compound; symmetry; method; result
Mn6TmGe6(10-11) slab; P6/mmm, #191; r2SCAN meta-GGA; workfunction 4.51 eV
Mo2As3; C2/m, #12; r2SCAN meta-GGA; mean atomic volume 17.4 Å³/atom
CuBS2; I-42d; AMSET without the carriers' screening of phonons (r2SCAN's bands fitted to HSE06's, with spin-orbit coupling); "relative contribution of polar optical phonons to electron scattering in the pure crystal at 900 K 92 %; AMSET n-type PF_best/PF_worst at 900 K and the optimal doping for the best axis 1.2; peak n-type thermoelectric power factor S²σ at 900 K along the most favorable axis, from AMSET 32.7 μW/(cm K²); electrical conductivity at an electron concentration of 10¹⁹ cm⁻³ and 900 K (AMSET) 92 S/cm; AMSET carrier mobility at an n-type doping level of 10¹⁹ cm⁻³ and T = 900 K 57 cm2/V·s"
L12 Ni3Ge; Pm-3m; r2SCAN+rVV10; "shear elastic modulus 103 GPa; Young modulus 267 GPa"
O3-CrNaO2; R-3m, #166; r2SCAN+U with the gap of HSE06, with independent particles; "k_film(193 nm) 0.24; thin-film refractive index (n) at λ = 193 nm 2.55"
Sr4Tl2N; I41/amd; r2SCAN meta-GGA; mean atomic volume 30.0 Å³/atom
Hg2SiSe4; I-42m, #121; DD-RSH-CAM with spin-orbit coupling; calculated DD-RSH-CAM minimum direct gap minus fundamental gap 0.00 eV
Na2SiO3; Cmc21; HSE06 hybrid DFT; calculated band gap Eg 5.81 eV
Mn3NiMgO8; R-3m, #166; r2SCAN+U; compression modulus 118 GPa
InSnTe; R-3m; r2SCAN meta-GGA; "shear elastic modulus 12 GPa; Young modulus 30 GPa"
Ir3Y2Si; R-3m, #166; r2SCAN meta-GGA; compression modulus 188 GPa
CoFe3; P4/mmm, #123; r2SCAN+DMFT at 600 K with a fixed double counting, paramagnetic, with an assumed rate for phonons; "dc resistivity ρ at T = 600 K (DMFT) 69 micro-ohm cm; thermopower at 600 K from DMFT -0.5 uV/K"